r²SCAN+rVV10 with HSE06 band edges predicts that cubic C(100) on a NaErS₂(10-14) substrate (remark: 4f levels left out) has a valence band lineup (C measured from NaErS₂) of 1.13 eV and a conduction band lineup (C measured from NaErS₂) of 3.30 eV.
r²SCAN+rVV10 with HSE06 band edges predicts that YF₃(101) on a BiO₂(111) substrate has a valence band lineup (YF₃ measured from BiO₂) of -2.71 eV and a conduction band lineup (YF₃ measured from BiO₂) of 5.29 eV.